At the r2SCAN+D3(BJ) level, hexagonal Ti2Cl3Br3 (P-62m, #189) shows a calculated width of the largest electronic gap close to E_F of 0.963 eV and a calculated HOMO-LUMO gap of 0.510 eV.

According to HSE06, a neutral Pd vacancy (14-fold site) in Pd4Bi3 (I4/mmm) (35-atom cell, Pd-rich) (remark: doubtful: it includes the strain energy of another functional's geometry) has an E_f of 0.77 eV.

According to r2SCAN+SOC, orthorhombic Ta7MoSi4 (Immm, #71) (short dopant–dopant distance) has a density of states within about 0.4 eV of the Fermi energy of 0.545 states/eV per atom and a pairwise interaction energy ΔE_int (positive = repulsive) of 0.110 eV.

According to r2SCAN, the (110) surface plane of monoclinic Nb5C2 (C2/c, #15) (10.0-Å-thick slab) has a calculated bandgap energy of 0.00 eV.

According to AM05, a La-for-Y substitution in monoclinic MgY2Ni9 (C2/m, #12) (substitution level 1/6) (remark: doubtful: the run may have ended in a false, metastable or unconverged electronic or spin state) has a spin polarisation near the Fermi level of -10.11 %, a total spin moment m_s of the cell of 2.852 Bohr magnetons and a maximum atom-resolved spin moment of 0.175 Bohr magnetons.

According to r2SCAN, Sc3Co2Zn3 (P31m) has an a-axis lattice constant of 6.697 Å and a cell length c of 3.336 Å.

At the LDA level, a B-for-C substitution (site 7 of 7) in tetragonal Hf2Ta4NbC7 (I4mm, #107) (7.14% B doping) shows a density of states within about 0.4 eV of the Fermi energy of 0.294 states/eV per atom.

According to r2SCAN, an As-for-Sn substitution in rhombohedral Sc4Ru2GaSn (R-3m, #166) (substitution level 1/4) has a density of states within about 0.4 eV of the Fermi energy of 0.484 states/eV per atom.

According to PBEsol, a Ge-for-Si substitution (4-fold site) in orthorhombic Y2Ni4AlSi3 (C222, #21) (substitution level 1/9) has a substitution energy of 0.32 eV.

At the r2SCAN level, hexagonal Zr4C2SbAs (P-6m2, #187) shows an a-axis lattice constant of 3.464 Å and a cell length c of 13.28 Å.

At the r2SCAN level, a neutral Mg-on-In antisite in SrMg2InGe (I4mm) (25-atom cell, from the pure elements) shows an E_f of 0.79 eV.

At the LDA level, a vanadium-for-Nb substitution (site 2 of 2) in hexagonal Ta2Nb3CN4 (P-6m2, #187) (substitution level 1/12) shows a density of states within about 0.4 eV of the Fermi energy of 0.327 states/eV per atom.